gallium antimonide, film, in (100) orientation,, about 14 Å thick, with Bi for the outermost Sb; PBEsol; mean nearest-neighbour distance: 2.822 angstrom; z_max − z_min of the atomic positions: 11.64 angstrom; minimum distance d_min from a substitution site to any atom in the rest of the slab: 2.847 angstrom
Mn2FeGa, film, in (110) orientation,, about 8 Å thick; r2SCAN; density of states within about 0.2 eV of the Fermi energy: 0.758 states/eV per atom; spin polarization near the Fermi level: -24.32 %; highest spin magnetic moment among all atomic sites: 3.557 Bohr magnetons
trigonal CaMg2S3(10-10) slab (P-3m1), 9.8 Å film; PBEsol+D3; theoretical direct gap E_g,dir: 0.948 eV
trigonal Hg3Mg6SeS5Te3 (P31m); WC (remark: doubtful: it includes the strain energy of another functional's geometry); HgMg2Se2Te–HgMg2S2Te mixing energy (P3m1 endmembers as reference): 0.723 meV atom⁻¹
tetragonal Ca2Rh4InSb3 (P-4m2); vdW-DF-C09; density of states within about 0.4 eV of the Fermi energy: 0.587 states/eV per atom
tetragonal yttrium tetraboride (P4/mbm); HSE06 (remark: doubtful: it includes the strain energy of another functional's geometry); enthalpy of formation: -0.65 eV/atom; vs measured: formation enthalpy = -261.7 kJ/mol (UB4 type, 298 K, reaction calorimetry with Pt)
cubic Rb2CdNiF6 (Fm-3m); B1WC (remark: not the ground state); total magnetic moment per atom: 0.20 Bohr magnetons per atom
monoclinic Ti2CoCu3Al2 (Pm), neutral Ti vacancy (V(Ti)) (next to 4 Al, 6 Cu and 4 Ti), 32-atom cell, from the pure elements; r2SCAN; formation energy E_f: 1.91 eV
monoclinic SrCa2YSe4 (P2/m), neutral Y-on-Ca antisite (Y(Ca)) (site 1 of 2), 32-atom cell, from the pure elements; HSE06 (remark: doubtful: it includes the strain energy of another functional's geometry); formation energy E_f: 0.62 eV
rhombohedral ordered In0.25Al0.75As0.5Sb0.5(11-20) slab (R3m), 6.4 Å film; HSE06; theoretical E_gap: 0.75 eV
tetragonal CaLa4N4(101) slab (I4/m), 8.9 Å film; r2SCAN; E_vac − E_F: 2.52 eV
Sc5NiAg4, film, in (110) orientation,, about 9 Å thick (on the ordered crystal's own axes), with Cu for the outermost Ag; BEEF-vdW; theoretical E_gap: 0.00 eV
tetragonal TaSiTe (P4/nmm), 2D sheet, 1 layer; r2SCAN+D3(BJ); energy of cleavage: 0.55 J m-2
trigonal Zr6RhAs2 (P31m), neutral As-on-Zr antisite (As(Zr)) (14-fold site), 27-atom cell; HSE06; density of states within about 0.4 eV of the Fermi energy: 0.530 states/eV per atom
beta-gallium oxide, substitutional Hf on the Ga site (Hf(Ga)) (6-fold site), 1 in 12; PBEsol; ΔE_sub: -2.68 eV
tetragonal InGa4BAs6 (P-4m2), neutral As vacancy (V(As)) (next to 2 B and 2 Ga), 24-atom cell, from the pure elements; PBEsol (remark: doubtful: the cell isn't fully relaxed); formation energy E_f: 3.04 eV
monoclinic NbPt2S3Te3 (Cm); vdW-DF2; density of states within about 0.4 eV of the Fermi energy: 0.538 states/eV per atom
tetragonal BeZnS2 (I-42d), substitutional Cu on the Zn site (Cu(Zn)), 1 in 8; MS-B86bl; highest spin magnetic moment among all atomic sites: 0.373 Bohr magnetons
monoclinic ordered TaSe1.25S0.75 (Cm); r2SCAN (remark: doubtful: it includes the strain energy of another functional's geometry); TaSe2–TaS2 mixing energy (R-3m endmembers as reference): 0.019 meV atom⁻¹
L12 Ni3Ge (Pm-3m), substitutional Sn on the Ge site (Sn(Ge)), 1 in 8; PBEsol; density of states within about 0.4 eV of the Fermi energy: 0.705 states/eV per atom
hexagonal Ti2InN (P63/mmc), substitutional Nb on the Ti site (Nb(Ti)), 1 in 16; r2SCAN; ΔE_sub: 0.96 eV
trigonal indium antimonide (P3m1), substitutional Mo on the In site (Mo(In)), 1 in 18; CAM-B3LYP (remark: doubtful); theoretical width of the largest electronic gap close to E_F: 1.855 eV; theoretical E_LUMO − E_HOMO: 1.855 eV; vs measured: undoped InSb (ZnS type, F-43m): band gap = 0.17 eV (298 K)
rhombohedral MgSc4PtCu2 (R-3m); r2SCAN; lattice constant a: 4.695 angstrom; c-axis length: 23.29 angstrom; density ρ: 5.897 g/cc; mean nearest-neighbour distance: 2.785 angstrom; minimum interatomic distance: 2.715 angstrom
CaCo2SiP (I4mm), Rh substituting for Co, 1 in 10; optPBE-vdW (remark: doubtful: it includes the strain energy of another functional's geometry); ΔE_sub: -0.43 eV
VRh (Cmmm), (100) surface, 8.6 Å film; vdW-DF (remark: doubtful: it includes the strain energy of another functional's geometry); specific surface energy: 2.64 J m-2
orthorhombic Mn3Fe2Co3 (Pmm2); PBEsol (remark: doubtful); density of states within about 0.4 eV of the Fermi energy: 1.273 states/eV per atom; spin polarization near the Fermi level: 6.60 %; Voigt–Reuss–Hill shear modulus: 167.5 GPa; Hill Young's modulus E_H: 417.3 GPa; largest normal-mode wavenumber at the simulation cell's Brillouin-zone center: 324.0 cm⁻¹; highest spin magnetic moment among all atomic sites: 1.277 Bohr magnetons
tetragonal ordered ZrSiTe0.5Se0.25S0.25 (I4mm); PBEsol; Voigt–Reuss–Hill shear modulus: 67.67 GPa; Hill Young's modulus E_H: 162.3 GPa; largest normal-mode wavenumber at the simulation cell's Brillouin-zone center: 378.2 cm⁻¹; Zr2Si2TeSe–Zr2Si2TeS mixing energy (P4mm endmembers as reference): 2.540 meV atom⁻¹; ν_H: 0.199; longitudinal acoustic velocity (polycrystalline average): 5.454 km/s
trigonal TaNb5C6 (P-3m1), substitutional P on the C site (P(C)) (site 3 of 3), 1 in 24; PBEsol; ΔE_sub: 1.18 eV
Ti5TaCo6, (010) film, about 12 Å thick ({110} on the underlying cubic axes); r2SCAN (remark: doubtful); E_vac − E_F: 4.18 eV
monoclinic Pt2NiCu4 (C2/m); EAM (force field); atomic volume: 12.3 Å3/atom
Ba2Sr4Te5S (P-1); MACE-MPA-0 (machine-learned potential); K_0: 34 GPa
monoclinic Hf2PtPdGe2 (Cm); PBEsol; theoretical E_gap: 0.87 eV